## H-terminated Si(100)-(2×1) (one H per dimer atom), band of the O-C stretch of CH3 bonded to O (mixed with the skeletal bend at Si bonded to C, two O and Si; 3 modes per cell) at the reacting site after the step Si-H* + Si(nPr)(OMe)3 → Si-Si(nPr)(OMe)2* + MeOH, 1.2 nm² per periodic cell
r2SCAN+rVV10 results
remark: the product may have lower forms
lowest harmonic normal-mode frequency within the band: 1077 cm^-1
ω_harm (highest mode of the band): 1104 cm^-1
vibrational wavenumber (harmonic, probing field normal to the surface): 1078 cm^-1
IR frequency in the harmonic approximation, with the E-field along the surface: 1087 cm^-1

## V_O + H near the interface of a-Al2O3 on a-In3GaZn2O8, in the amorphous Al2O3, 5.2 Å away from interface 1
HSE06 results
remark: one site in one model; not checked against measurements
hydrogen binding energy (positive when bound, relative to the free atom) for a charge-conserving reaction at q = +1: 3.88 eV

## AlMe2(OiPr) adsorbed on bare NiSi(010), in the setting Pnma, whose b is the shortest axis, not dissociated, surface concentration 0.44E14 cm-2
rev-vdW-DF2 results
remark: the thin slab distorts; the surface is metastable, as it has a lower form; at best metastable, as a reacted form is lower in r2SCAN+rVV10
shortest adsorbate–surface Al–Ni distance: 2.43 Å

## IGZO (P2/m, #10), vacancy–tin complex (V_{Ga}–Sn_{In}), Ga and Zn ordered in rows, charge -1, spin 1/2, on the In site with 6 O at a mean 2.19 Å, about C1 symmetry, nucleus: Sn with 6 O at 2.01 to 2.14 Å, part of the defect, 4.86 Å from the atom with the most spin
r2SCAN on HSE06 geometries results
remark: the isotropic part lacks core polarization
a_iso(¹¹⁹Sn): 15.2 MHz
anisotropic ¹¹⁹Sn hyperfine coupling constant b (A∥ = a + 2b): -0.38 MHz

## gas-phase reaction Mo(N(CH3)2)4 + cyclo[CH2SiH2CH2SiH2] → Mo(CH2SiH2CH2SiH2N(CH3)2)(N(CH3)2)3, second reactant: a molecular model of a carbosilane ring of two Si; surface modeled: a low-k organosilicate
PBE0-D3(BJ)//ωB97X-D3(BJ) results
remark: not checked against measurements; another of the model's groups binds in the highest saddle, which may lie too low
ΔH‡(298 K) relative to separated reactants on the singlet surface: 54.6 kJ/mol

## gaseous CFCl2I⁻, doublet, anion of: dichlorofluoroiodomethane
ωB97X-D3(BJ) results
zero-point energy EZP: 0.232 eV
smallest harmonic wavenumber: 70 cm^-1
highest ν_harm: 1057 cm^-1

## Pca2₁ HfO2 with 6.25% Gd on cation sites, compensated by vacancies on 1.56% of O sites, coherently strained (001) film, +3% biaxial, disorder represented by one Hf30Gd2O63 quasirandom cell, single ferroelectric domain, 1-axis long, 3-axis parallel to the fluorite-referenced polarization
LDA results
remark: not checked against measurements
d33,eff of a clamped film along the film normal: -7.20 pm/V

## single Mn atom on freestanding 1T-ZrS2 monolayer with two S vacancies at nearest sites on opposite faces
RPBE on r2SCAN+rVV10 geometries results
remark: not checked against measurements; the empty opening is metastable
permeation barrier across the sheet, referenced to the landing site: 1.30 eV

## one Mo atom on substrate-free graphene with a complex of one C vacancy and 3 N substitutionals on its rim sites, adsorption geometry, 71-atom sheet under periodic boundary conditions
r2SCAN+rVV10 results
Φ (atom side): 3.64 eV

## reaction N2H4* + Cl* → NH2NH* + HCl* on the Ir(111) surface
RPBE//rev-vdW-DF2 results
remark: a lower minimum lies just before the saddle
energy barrier measured from the isolated adsorbed reactants: 0.78 eV

## Pd3As (palladium arsenide) (I-4, #82), r2SCAN-optimized geometry
r2SCAN+SOC + Boltzmann transport with a constant relaxation time results
remark: the same calculation in r2SCAN missed its lab check on Hall coefficients for a constant mean free path; the mean Hall coefficient's sign depends on the scattering that is assumed; so anisotropic that a polycrystal's value can lie far from the mean
ordinary low-field Hall coefficient RH for B ∥ a at 295 K (negative for electrons): 1.21 ×10⁻¹⁰ m³/C
ordinary Hall resistivity per unit field ρH/B at 295 K for weak B along c (negative for electron-like conduction): 5.63 ×10⁻¹⁰ m³/C
ordinary RH at 295 K (low-field limit, directional average, negative if electron-like): 2.69 ×10⁻¹⁰ m³/C

## low quartz (silicon dioxide), interstitial sodium, charge +1, atom: O with 2 Si at 1.63 to 1.64 Å and 1 Na at 2.17 Å, 2.2 Å from the defect
r²SCAN results
ground-state Bader charge of O: -1.64 e
change in O Bader charge relative to the perfect crystal: -0.01 e

## wurtzite AlN with Zn on 16.7% of the cation sites and Si on 16.7% of the cation sites, (0001) film at 0% biaxial strain, one quasi-random Al32Zn8Si8N48 cell
r²SCAN results
remark: not checked against measurements
longitudinal acoustic velocity along c (open circuit): 10.30 km s⁻¹

## InEt3 adsorbed on bare β-Ga2O3(010), not dissociated, surface concentration 0.73E14 cm-2
ωB97M-V//r2SCAN+rVV10 results
remark: not checked against measurements; partly dissociated, with a bond stretched by over 18%; the surface is metastable, as it has a lower form; at best metastable, as a reacted form is lower in r2SCAN+rVV10; a bond of the surface opens
adsorption energy E_ads (negative = exothermic): -2.52 eV

## amorphous Al2O3 with 7.2 OH/nm², reaction Ru(tmm)(CO)3 → Ru(tmm)(CO)2* + CO (Ru(tmm)(CO)3 = tricarbonyl(trimethylenemethane)ruthenium) at a full inhibitor layer of bis(dimethylamino)dimethylsilane (bound by SiMe2(NMe2)2 + H* → SiC4H12N* + C2H7N; 1.8 per nm²), less one molecule per cell,, in-plane cell area 1.11 nm²
ωB97M-V//r2SCAN+rVV10 results
remark: not checked against measurements; an unconfirmed saddle; one patch of a glass that a learned potential made; the slab has a lower form
apparent barrier (transition state vs. separated reactants): 0.82 eV
activation energy Ea referenced to the adsorbed state: 1.70 eV
transition-state destabilization by the inhibitor (positive if raised), inhibited minus uninhibited surface at their respective best sites: 0.12 eV

## amorphous Si2N2O, reaction Si-O + H2O → Si-OH + H-O of one molecule with one Si-O bond, at one 1.64 Å bond picked as typical, with the attacked Si bonded to 1 O and 3 N, and the leaving O to 2 Si at an angle of 114° to the bond
PBE0-D3(BJ) on r2SCAN+rVV10 geometries results
remark: a learned potential made the glass; the attacked bond doesn't fully break
calculated HOMO–LUMO gap of the transition-state cell at Γ: 5.03 eV
calculated cell bandgap at the Γ point after the reaction: 5.00 eV